Calculations on Mg on Ga's site in β-Ga2O3 [C2/m] (on the Ga site with 6 O neighbours at a mean 2.00 Å, net spin 1 μB at charge 0 and 0 μB at charge -1) with HISS + one-dimensional multiphonon theory with HSE06 coupling (remark: the host also self-traps holes; this level is far from its measurements; from an extrapolated curve; near or past the s-wave limit, so it only shows fast capture; such values missed their lab check badly, and real capture can be far faster) yield a direct MPE hole capture cross section at 300 K (initial charge -1) of 2.6e-12 cm².